{"formula": "Fe_Ga near the a-SiO2/a-InGaZnO4 interface (model 2)", "case": "4.1 Å deep in a-InGaZnO4, measured from interface 1", "xc": "HISS", "remark": "one site in one model; shallow levels aren't counted", "lowest-formation-energy charge state with the Fermi level at the valence band edge of amorphous InGaZnO4 [e]": 1, "q at E_F = E_CBM of amorphous InGaZnO4 [e]": 0.00}
{"formula": "vacant O site with 2 N occupying 2 adjacent O sites, near the amorphous Al2O3/amorphous InGaZnO4 interface", "case": "2.4 Å deep in a-InGaZnO4, measured from interface 1", "xc": "r2SCAN", "remark": "one site in one model; shallow levels aren't counted; a nearby site is lower; a lower state of another sort isn't counted; the defect moves or rebonds away from this site; includes a wider rearrangement of the stack", "lowest-formation-energy charge state with the Fermi level at the valence band edge of amorphous InGaZnO4 [e]": 4, "q at E_F = E_CBM of amorphous InGaZnO4 [e]": 0.00}